According to r²SCAN, a C dangling-bond center (C occupying an outermost-layer Si site, three back bonds to C) near the interface in model 4 of SiO₂ on the (0001) and (000-1) faces of 4H-SiC (0.9 Å into the 4H-SiC from interface 1, the Si face, (0001), of 4H-SiC against SiO2, total charge 0, reaction: among the atoms of C• + NH3, a step that breaks Si-N and forms C-N) (remark: one path at one site in one model; a more direct path may be much lower; not checked against measurements) has an energy of the transition state relative to the neutral dangling bond alone and NH3 in the gas of 0.91 eV.

At the HSE level, a Si dangling bond (backed by two O and one Si) near the interface of SiO2 on Si(001) (model 2) (0.9 Å into the amorphous SiO2 from interface 1, total charge 0, reaction: Si• + NH3 → Si-NH2 + H) (remark: one path at one site in one model; the bonds that change differ from those named; the released atom ends up bonded, not free; not checked against measurements) shows an energy of the transition state relative to the neutral dangling bond alone and NH3 in the gas of 0.79 eV.